the Al3AsSb2(10-10) surface [P6_3mc] (thickness t = 3.7 Å) was studied in GGA-PBEsol, where its surface energy equals 0.52 J/m2. the intermetallic MgTiAuAg(110) surface [F-43m] (thickness t = 6.8 Å) was studied in GGA-PBEsol, where its surface energy equals 1.40 J/m2.